{"formula": "CaGa4O7", "sg": "C2/c", "case": "p-type conduction", "xc": "r2SCAN + SOC", "Seebeck coefficient at 600 K (doping 1e+18 per cm³) [μV/K]": 722, "Seebeck coefficient at 600 K (doping 1e+19 per cm³) [μV/K]": 524, "Seebeck coefficient at 600 K (doping 1e+20 per cm³) [μV/K]": 324, "Seebeck coefficient at 600 K (doping 1e+21 per cm³) [μV/K]": 113}
{"formula": "ordered ZnGe0.5Si0.5As2", "sg": "I-4", "case": "p-type conduction", "xc": "HSE06 + SOC", "Seebeck coefficient at 600 K (doping 1e+18 per cm³) [μV/K]": 552, "Seebeck coefficient at 600 K (doping 1e+19 per cm³) [μV/K]": 358, "Seebeck coefficient at 600 K (doping 1e+20 per cm³) [μV/K]": 185, "Seebeck coefficient at 600 K (doping 1e+21 per cm³) [μV/K]": 76}
{"formula": "1T-ZrS2", "sg": "P-3m1", "case": "electrons", "xc": "r2SCAN + SOC", "remark": "The undoped crystal's own electrons and holes change the coefficient by 10 μV/K or more up to 10¹⁸ per cm³ at 900 K, and the second set's often at heavier doping and lower temperature too. Those values hang on the gap, and on giving electrons and holes the same relaxation time. r2SCAN usually makes a gap too narrow. HSE06 gives these bands a gap of 1.66 eV", "Seebeck coefficient at 600 K (doping 1e+18 per cm³) [μV/K]": -703, "Seebeck coefficient at 600 K (doping 1e+19 per cm³) [μV/K]": -505, "Seebeck coefficient at 600 K (doping 1e+20 per cm³) [μV/K]": -311, "Seebeck coefficient at 600 K (doping 1e+21 per cm³) [μV/K]": -141}
{"formula": "pentahydrite (MgSO4·5H2O)", "case": "mobile electrons", "xc": "r2SCAN + SOC", "Seebeck coefficient at 600 K (doping 1e+18 per cm³) [μV/K]": -498, "Seebeck coefficient at 600 K (doping 1e+19 per cm³) [μV/K]": -303, "Seebeck coefficient at 600 K (doping 1e+20 per cm³) [μV/K]": -128}
{"formula": "O4PbS", "sg": "Pnma", "case": "mobile electrons", "xc": "r2SCAN + SOC", "Seebeck coefficient at 600 K (doping 1e+18 per cm³) [μV/K]": -761, "Seebeck coefficient at 600 K (doping 1e+19 per cm³) [μV/K]": -563, "Seebeck coefficient at 600 K (doping 1e+20 per cm³) [μV/K]": -365, "Seebeck coefficient at 600 K (doping 1e+21 per cm³) [μV/K]": -171}
{"formula": "ordered W0.5Mo0.5Se1.5S0.5", "sg": "P-6m2", "case": "mobile electrons", "xc": "HSE06 + SOC", "Seebeck coefficient at 600 K (doping 1e+18 per cm³) [μV/K]": -489, "Seebeck coefficient at 600 K (doping 1e+19 per cm³) [μV/K]": -292, "Seebeck coefficient at 600 K (doping 1e+20 per cm³) [μV/K]": -105}
{"formula": "F6Sn2Zn", "sg": "P21/c", "case": "p-type conduction", "xc": "r2SCAN + SOC", "Seebeck coefficient at 600 K (doping 1e+18 per cm³) [μV/K]": 774, "Seebeck coefficient at 600 K (doping 1e+19 per cm³) [μV/K]": 576, "Seebeck coefficient at 600 K (doping 1e+20 per cm³) [μV/K]": 378, "Seebeck coefficient at 600 K (doping 1e+21 per cm³) [μV/K]": 183}
{"formula": "bütschliite C2CaK2O6", "case": "p-type conduction", "xc": "r2SCAN + SOC", "Seebeck coefficient at 600 K (doping 1e+18 per cm³) [μV/K]": 735, "Seebeck coefficient at 600 K (doping 1e+19 per cm³) [μV/K]": 537, "Seebeck coefficient at 600 K (doping 1e+20 per cm³) [μV/K]": 340, "Seebeck coefficient at 600 K (doping 1e+21 per cm³) [μV/K]": 158}
{"formula": "F4K2Pd", "sg": "C2/m", "case": "mobile electrons", "xc": "HSE06 + SOC", "remark": "The electrons are so heavy that they may hop rather than move in bands, which the calculation assumes", "Seebeck coefficient at 600 K (doping 1e+18 per cm³) [μV/K]": -819, "Seebeck coefficient at 600 K (doping 1e+19 per cm³) [μV/K]": -620, "Seebeck coefficient at 600 K (doping 1e+20 per cm³) [μV/K]": -422, "Seebeck coefficient at 600 K (doping 1e+21 per cm³) [μV/K]": -221}
{"formula": "BaSb2", "sg": "P21/m", "case": "mobile electrons", "xc": "r2SCAN + SOC", "remark": "The undoped crystal's own electrons and holes change the coefficient by 10 μV/K or more up to 10²⁰ per cm³ at 300 K, up to 10²⁰ at 600 K and up to 10²¹ at 900 K, and the second set's often at heavier doping and lower temperature too. Those values hang on the overlap, and on giving electrons and holes the same relaxation time. r2SCAN can close a real gap. HSE06 gives these bands no gap", "Seebeck coefficient at 600 K (doping 1e+18 per cm³) [μV/K]": -27, "Seebeck coefficient at 600 K (doping 1e+19 per cm³) [μV/K]": -31, "Seebeck coefficient at 600 K (doping 1e+20 per cm³) [μV/K]": -65, "Seebeck coefficient at 600 K (doping 1e+21 per cm³) [μV/K]": -80}
{"formula": "Ca5Al6O14", "sg": "Cmc21", "case": "holes", "xc": "r2SCAN + SOC", "remark": "The holes are so heavy that they may hop rather than move in bands, which the calculation assumes", "Seebeck coefficient at 600 K (doping 1e+18 per cm³) [μV/K]": 827, "Seebeck coefficient at 600 K (doping 1e+19 per cm³) [μV/K]": 629, "Seebeck coefficient at 600 K (doping 1e+20 per cm³) [μV/K]": 431, "Seebeck coefficient at 600 K (doping 1e+21 per cm³) [μV/K]": 235}
{"formula": "Se6TiZr2", "sg": "C2/m", "case": "p-type conduction", "xc": "HSE06 + SOC", "Seebeck coefficient at 600 K (doping 1e+18 per cm³) [μV/K]": 321, "Seebeck coefficient at 600 K (doping 1e+19 per cm³) [μV/K]": 330, "Seebeck coefficient at 600 K (doping 1e+20 per cm³) [μV/K]": 168, "Seebeck coefficient at 600 K (doping 1e+21 per cm³) [μV/K]": 55}
{"formula": "C6Cs2KN6Rh", "sg": "P21/c", "case": "mobile electrons", "xc": "r2SCAN + SOC", "remark": "The electrons are so heavy that they may hop rather than move in bands, which the calculation assumes", "Seebeck coefficient at 600 K (doping 1e+18 per cm³) [μV/K]": -779, "Seebeck coefficient at 600 K (doping 1e+19 per cm³) [μV/K]": -581, "Seebeck coefficient at 600 K (doping 1e+20 per cm³) [μV/K]": -382, "Seebeck coefficient at 600 K (doping 1e+21 per cm³) [μV/K]": -177}
{"formula": "Ag2BInSe4", "sg": "I-4", "case": "mobile electrons", "xc": "HSE06 + SOC", "Seebeck coefficient at 600 K (doping 1e+18 per cm³) [μV/K]": -329, "Seebeck coefficient at 600 K (doping 1e+19 per cm³) [μV/K]": -151, "Seebeck coefficient at 600 K (doping 1e+20 per cm³) [μV/K]": -46}
{"formula": "cubic perovskite RbPbCl3", "sg": "Pm-3m", "case": "holes", "xc": "r2SCAN + SOC", "Seebeck coefficient at 600 K (doping 1e+18 per cm³) [μV/K]": 360, "Seebeck coefficient at 600 K (doping 1e+19 per cm³) [μV/K]": 177, "Seebeck coefficient at 600 K (doping 1e+20 per cm³) [μV/K]": 62}
{"formula": "Mg4N12P6Se", "sg": "I-43m", "case": "p-type conduction", "xc": "HSE06 + SOC", "Seebeck coefficient at 600 K (doping 1e+18 per cm³) [μV/K]": 792, "Seebeck coefficient at 600 K (doping 1e+19 per cm³) [μV/K]": 594, "Seebeck coefficient at 600 K (doping 1e+20 per cm³) [μV/K]": 397, "Seebeck coefficient at 600 K (doping 1e+21 per cm³) [μV/K]": 210}
{"formula": "CrO4Sr", "sg": "I41/a", "case": "p-type conduction", "xc": "HSE06 + SOC", "Seebeck coefficient at 600 K (doping 1e+18 per cm³) [μV/K]": 814, "Seebeck coefficient at 600 K (doping 1e+19 per cm³) [μV/K]": 616, "Seebeck coefficient at 600 K (doping 1e+20 per cm³) [μV/K]": 418, "Seebeck coefficient at 600 K (doping 1e+21 per cm³) [μV/K]": 223}
{"formula": "BaMgP2Sr", "sg": "Cmc21", "case": "mobile electrons", "xc": "r2SCAN + SOC", "Seebeck coefficient at 600 K (doping 1e+18 per cm³) [μV/K]": -557, "Seebeck coefficient at 600 K (doping 1e+19 per cm³) [μV/K]": -362, "Seebeck coefficient at 600 K (doping 1e+20 per cm³) [μV/K]": -192, "Seebeck coefficient at 600 K (doping 1e+21 per cm³) [μV/K]": -84}
{"formula": "As4Ba3Zn2", "sg": "C2/m", "case": "mobile electrons", "xc": "HSE06 + SOC", "Seebeck coefficient at 600 K (doping 1e+18 per cm³) [μV/K]": -8, "Seebeck coefficient at 600 K (doping 1e+19 per cm³) [μV/K]": -16, "Seebeck coefficient at 600 K (doping 1e+20 per cm³) [μV/K]": -70}
{"formula": "Nb3B2", "sg": "P4/mbm", "case": "electrons", "xc": "r2SCAN + SOC", "remark": "The undoped crystal's own electrons and holes change the coefficient by 10 μV/K or more up to 10²¹ per cm³ at 300 K, up to 10²¹ at 600 K and up to 10²¹ at 900 K, and the second set's often at heavier doping and lower temperature too. Those values, of which some even have their sign reversed, hang on the overlap, and on giving electrons and holes the same relaxation time. r2SCAN can close a real gap", "Seebeck coefficient at 600 K (doping 1e+18 per cm³) [μV/K]": 8, "Seebeck coefficient at 600 K (doping 1e+19 per cm³) [μV/K]": 8, "Seebeck coefficient at 600 K (doping 1e+20 per cm³) [μV/K]": 8, "Seebeck coefficient at 600 K (doping 1e+21 per cm³) [μV/K]": 8}
{"formula": "ordered Mg0.25Zn0.75Te", "sg": "I-42m", "case": "mobile electrons", "xc": "r2SCAN + SOC", "Seebeck coefficient at 600 K (doping 1e+18 per cm³) [μV/K]": -357, "Seebeck coefficient at 600 K (doping 1e+19 per cm³) [μV/K]": -186, "Seebeck coefficient at 600 K (doping 1e+20 per cm³) [μV/K]": -108}
{"formula": "ZrCuSiP", "sg": "P4/nmm", "case": "electrons", "xc": "r2SCAN + SOC", "remark": "The undoped crystal's own electrons and holes change the coefficient by 10 μV/K or more up to 10²¹ per cm³ at 300 K, up to 10²¹ at 600 K and up to 10²¹ at 900 K, and the second set's often at heavier doping and lower temperature too. Those values hang on the overlap, and on giving electrons and holes the same relaxation time. r2SCAN can close a real gap. HSE06 gives these bands no gap", "Seebeck coefficient at 600 K (doping 1e+18 per cm³) [μV/K]": -14, "Seebeck coefficient at 600 K (doping 1e+19 per cm³) [μV/K]": -14, "Seebeck coefficient at 600 K (doping 1e+20 per cm³) [μV/K]": -13, "Seebeck coefficient at 600 K (doping 1e+21 per cm³) [μV/K]": -9}
{"formula": "O10Sn4Ti", "sg": "P-1", "case": "mobile electrons", "xc": "r2SCAN + SOC", "Seebeck coefficient at 600 K (doping 1e+18 per cm³) [μV/K]": -680, "Seebeck coefficient at 600 K (doping 1e+19 per cm³) [μV/K]": -482, "Seebeck coefficient at 600 K (doping 1e+20 per cm³) [μV/K]": -286, "Seebeck coefficient at 600 K (doping 1e+21 per cm³) [μV/K]": -101}
{"formula": "ordered In0.5Ga0.5F2", "sg": "C2/c", "case": "p-type conduction", "xc": "r2SCAN + SOC", "Seebeck coefficient at 600 K (doping 1e+18 per cm³) [μV/K]": 639, "Seebeck coefficient at 600 K (doping 1e+19 per cm³) [μV/K]": 441, "Seebeck coefficient at 600 K (doping 1e+20 per cm³) [μV/K]": 246, "Seebeck coefficient at 600 K (doping 1e+21 per cm³) [μV/K]": 71}
{"formula": "weberite Ca2O7Sb2", "case": "mobile electrons", "xc": "HSE06 + SOC", "Seebeck coefficient at 600 K (doping 1e+18 per cm³) [μV/K]": -445, "Seebeck coefficient at 600 K (doping 1e+19 per cm³) [μV/K]": -251, "Seebeck coefficient at 600 K (doping 1e+20 per cm³) [μV/K]": -92}
{"formula": "LuSBr", "sg": "Pmmn", "case": "electrons", "xc": "r2SCAN + SOC", "Seebeck coefficient at 600 K (doping 1e+18 per cm³) [μV/K]": -673, "Seebeck coefficient at 600 K (doping 1e+19 per cm³) [μV/K]": -477, "Seebeck coefficient at 600 K (doping 1e+20 per cm³) [μV/K]": -292, "Seebeck coefficient at 600 K (doping 1e+21 per cm³) [μV/K]": -142}
{"formula": "BF5Li2", "sg": "I41/amd", "case": "p-type conduction", "xc": "r2SCAN + SOC", "remark": "The holes are so heavy that they may hop rather than move in bands, which the calculation assumes", "Seebeck coefficient at 600 K (doping 1e+18 per cm³) [μV/K]": 918, "Seebeck coefficient at 600 K (doping 1e+19 per cm³) [μV/K]": 720, "Seebeck coefficient at 600 K (doping 1e+20 per cm³) [μV/K]": 521, "Seebeck coefficient at 600 K (doping 1e+21 per cm³) [μV/K]": 322}
{"formula": "LiNbO3-type MgO3Ti", "sg": "R3c", "case": "mobile electrons", "xc": "r2SCAN + SOC", "Seebeck coefficient at 600 K (doping 1e+18 per cm³) [μV/K]": -850, "Seebeck coefficient at 600 K (doping 1e+19 per cm³) [μV/K]": -652, "Seebeck coefficient at 600 K (doping 1e+20 per cm³) [μV/K]": -454, "Seebeck coefficient at 600 K (doping 1e+21 per cm³) [μV/K]": -257}
{"formula": "Al10O19Si2", "sg": "Pm", "case": "p-type conduction", "xc": "r2SCAN + SOC", "remark": "The holes are so heavy that they may hop rather than move in bands, which the calculation assumes", "Seebeck coefficient at 600 K (doping 1e+18 per cm³) [μV/K]": 797, "Seebeck coefficient at 600 K (doping 1e+19 per cm³) [μV/K]": 599, "Seebeck coefficient at 600 K (doping 1e+20 per cm³) [μV/K]": 399, "Seebeck coefficient at 600 K (doping 1e+21 per cm³) [μV/K]": 191}
{"formula": "AgAuIn2O4", "sg": "P-6m2", "case": "mobile electrons", "xc": "HSE06 + SOC", "Seebeck coefficient at 600 K (doping 1e+18 per cm³) [μV/K]": -379, "Seebeck coefficient at 600 K (doping 1e+19 per cm³) [μV/K]": -265, "Seebeck coefficient at 600 K (doping 1e+20 per cm³) [μV/K]": -101}
{"formula": "MoO6Sr3", "sg": "C2/m", "case": "mobile electrons", "xc": "HSE06 + SOC", "Seebeck coefficient at 600 K (doping 1e+18 per cm³) [μV/K]": -676, "Seebeck coefficient at 600 K (doping 1e+19 per cm³) [μV/K]": -479, "Seebeck coefficient at 600 K (doping 1e+20 per cm³) [μV/K]": -290, "Seebeck coefficient at 600 K (doping 1e+21 per cm³) [μV/K]": -138}
{"formula": "AgBiS2", "sg": "R-3m", "case": "holes", "xc": "r2SCAN + SOC", "remark": "The undoped crystal's own electrons and holes change the coefficient by 10 μV/K or more up to 10¹⁹ per cm³ at 600 K and up to 10²⁰ at 900 K, and the second set's often at heavier doping and lower temperature too. Those values hang on the gap, and on giving electrons and holes the same relaxation time. r2SCAN usually makes a gap too narrow. HSE06 gives these bands a gap of 0.67 eV", "Seebeck coefficient at 600 K (doping 1e+18 per cm³) [μV/K]": 222, "Seebeck coefficient at 600 K (doping 1e+19 per cm³) [μV/K]": 454, "Seebeck coefficient at 600 K (doping 1e+20 per cm³) [μV/K]": 299, "Seebeck coefficient at 600 K (doping 1e+21 per cm³) [μV/K]": 128}